Calculated properties

Compound & Case & Method & Remark & Restoring force on the HfF₄ group at t = 20.04 fs [eV/Å] & Restoring force on the HfF₄ group at t = 44.04 fs [eV/Å] & Restoring force on the HfF₄ group at t = 74.04 fs [eV/Å] & Restoring force on the HfF₄ group at t = 116.04 fs [eV/Å] & Restoring force on the HfF₄ group at t = 167.04 fs [eV/Å] & Restoring force on the HfF₄ group at t = 224.04 fs [eV/Å] \\
\hline
rearranged form of amorphous HfO2 with F, then modified (O replaced by 2 F: 2.5 per nm²) & recoil ejection of HfF4 from the surface, kick along the outward normal to the group HfF4 as a whole with ligands that it shared with its neighbours, which has 1 Hf-F, 1 Hf-O and 3 F-Hf bonds to the surface and whose Hf lies 1.86 Å below the highest atom, 1.19 nm² cell at 0 K, one trajectory after a recoil of 9.157 eV & r2SCAN molecular dynamics & may be off, as the trajectory didn't conserve energy well; a learned potential made the glass & 5.22 & 4.93 & 3.21 & 1.42 & 0.47 & 0.33 \\